Calculated properties

HgBeS$_{2}$ (Pna2$_{1}$, No. 33), at a temperature of 600 K by r²SCAN => lattice thermal conductivity 0.98 W/(m K), isotopically pure lattice thermal conductivity 0.98 W/(m K), lattice thermal conductivity in 100 nm grains 0.82 W/(m K), lattice thermal diffusivity 0.48 mm²/s, isochoric heat capacity 2.05 MJ/(m³ K), heat capacity weighted anharmonic linewidth percent of frequency 6.2
SrPd3O6 (Cmmm), at 600 K by r²SCAN => lattice thermal conductivity (a) 16 W/(m K), lattice thermal conductivity (b) 14 W/(m K), lattice thermal conductivity (c) 16 W/(m K)